Computed values

Nb₂B₃ (niobium boride) in Cmcm, No. 63 | mBEEF | DOS within ~0.4 eV of E_F: 0.277 states/eV per atom
CdMgSSe in P4/mmm, No. 123, Zn replacing Mg (Zn_Mg), sublattice concentration 1/8 | MACE-MPA-0 (machine-learned potential) | energy of substitution: 1.55 eV
Ge₃C₄ in Cm, No. 8, Ga replacing Ge (Ga_Ge) (site 4 of 6), sublattice concentration 1/18 | DFT-PBEsol | DOS within ~0.4 eV of E_F: 0.184 states/eV per atom
Sc₅Si₂As in Fmmm, No. 69, neutral vacancy on the Sc sublattice (V_Sc) (14-fold site), 32-atom supercell, referenced to the pure elements | DFT-PBEsol (remark: doubtful: it relaxed to a cell whose proportions differ from the given one's by over 8%) | E_form: 1.47 eV
Mo₃CAs in Cmcm, No. 63 | HISS | DOS within ~0.4 eV of E_F: 0.523 states/eV per atom
MgTa2S4 in Pnnm | DFT-r2SCAN | heat of formation: -1.38 eV atom⁻¹
intermetallic LaY₄Al₂ in R3̄m, No. 166, (112̄0) slab, 8.0 Å thick layer | DFT-HSE06 (remark: doubtful: it includes the strain energy of another functional's geometry) | surface formation energy: 1.07 J/m^2
Ti₄C₂O in C2/m, No. 12 | BEEF-vdW (remark: doubtful: it includes the strain energy of another functional's geometry) | heat of formation: -1.28 eV atom⁻¹
SnCdSCl₂ in Cmcm, No. 63 | rVV10 | hole effective mass m_h* harmonically averaged over directions: 1.547 m0 | G_VRH: 15.74 GPa | VRH-averaged elastic modulus E: 41.24 GPa | ν_H: 0.310
intermetallic Ti₅Nb in Amm2, No. 38 | MS0 | DOS within ~0.2 eV of E_F: 1.206 states/eV per atom
Ta₃V₂N₅ (tantalum vanadium nitride) in P6̄m2, No. 187 | DFT-r2SCAN | a-axis length: 2.873 Å | unit cell dimension c: 13.91 Å
cubic Laves phase TiCo2, K substituting for Ti, 1 in 8 | DFT-r2SCAN | DOS within ~0.4 eV of E_F: 1.281 states/eV per atom
Ba6Ga5N in R-3c | DFT-HSE06 | DOS within ~0.4 eV of E_F: 0.415 states/eV per atom
Zr₄CN₃ in P1̄, No. 2, Cl replacing C (Cl_C), sublattice concentration 1/4 | DFT-HSE06 (remark: doubtful: it includes the strain energy of another functional's geometry) | energy of substitution: 2.33 eV
Sn₃Si₄ (tin silicide) in C2/m, No. 12, neutral vacancy on the Sn sublattice (V_Sn) (site 3 of 3), 42 atoms/cell | DFT-PBEsol | DOS within ~0.4 eV of E_F: 0.178 states/eV per atom
CaNb2Ir2 in I4/mmm, neutral Ir vacancy, 25-atom cell, from the pure elements | DFT-HSE06 (remark: doubtful: it includes the strain energy of another functional's geometry) | E_form: 5.03 eV